{"formula": "ordered SnS1.2Se0.8", "case": "nanosheet", "xc": "LDA", "electron affinity (EA) [eV]": 5.68}
{"formula": "ZrS2I2", "case": "Te substituting for S (site 2 of 2) in a sheet, 1 in 12", "xc": "r2SCAN+rVV10", "electron affinity (EA) [eV]": 4.59}
{"formula": "BaAuSbTe3", "sg": "P21/m", "case": "(010) surface, 4.4 Å film", "xc": "r²SCAN", "electron affinity (EA) [eV]": 3.69}
{"formula": "Ca5MnP4(010) surface", "sg": "Cm, monoclinic", "case": "4.0 Å film", "xc": "HSE06", "remark": "not the ground state", "electron affinity (EA) [eV]": 2.15}
{"formula": "CsCNSe", "sg": "Pnma", "case": "(100) surface, 12.1 Å film", "xc": "PBEsol", "electron affinity (EA) [eV]": 1.55}
{"formula": "cation-ordered orthorhombic zinc titanium nitride(010) surface", "case": "16.2 Å film", "xc": "r²SCAN", "electron affinity (EA) [eV]": 2.47}
{"formula": "CaSb(11-20) surface", "sg": "R3m, rhombohedral", "case": "4.8 Å film", "xc": "r²SCAN", "electron affinity (EA) [eV]": 3.25}
{"formula": "YHOSe(110) surface", "sg": "P2_1/m, monoclinic", "case": "12.5 Å film", "xc": "HSE06", "electron affinity (EA) [eV]": 1.61}